Calculations on Pb₂Ta₂O₇ (space group Cmc2₁, orthorhombic) with r²SCAN (remark: with spin-orbit coupling) yield an energy above competing phases of 42 meV/atom.
Calculations on Hf₃Ni₃Bi₃Sb (space group R3c, rhombohedral) with r²SCAN+rVV10 (remark: with spin-orbit coupling) yield an energy above competing phases of 102 meV/atom.
Calculations on La₅Bi₃Al₈O₂₄ (space group R3, rhombohedral) with r²SCAN (remark: with spin-orbit coupling) yield an energy above competing phases of 32 meV/atom.
Calculations on Re₃CoOs (space group Cmcm, orthorhombic) with r²SCAN (remark: with spin-orbit coupling) yield an energy above competing phases of 54 meV/atom.
With r²SCAN+rVV10, we obtain for K₃TaSeS₃ (space group R3c, rhombohedral) an energy above competing phases of 11 meV/atom.
Calculations on Ni₂VO₄F (space group P2₁/c, monoclinic) with r²SCAN+U yield an energy above competing phases of 35 meV/atom.
With r²SCAN+rVV10, we obtain for HgGa₂Si₆S₂ (space group P3̄m1, trigonal) (remark: with spin-orbit coupling) an energy above competing phases of 57 meV/atom.
Calculations on Cu₃Sn (space group Pm3̄m, cubic) with r²SCAN+rVV10 yield an energy above competing phases of 61 meV/atom and a states at Fermi level of 0.27 per eV per atom.
With r²SCAN+U, we obtain for Bi₂MnTiO₆ (space group P2₁, monoclinic) (remark: with spin-orbit coupling) an energy above competing phases of 34 meV/atom.
Calculations on Sc₂PoS₂ (space group Immm, orthorhombic) with r²SCAN+rVV10 (remark: with spin-orbit coupling) yield an energy above competing phases of 43 meV/atom.
Calculations on Ta2Si4O13 (space group P321) with r²SCAN yield an energy above competing phases of 93 meV/atom.
Calculations on Ti₅Si₃ (space group I4/mcm, tetragonal) with r²SCAN yield an energy above competing phases of 27 meV/atom and a states at Fermi level of 0.58 per eV per atom.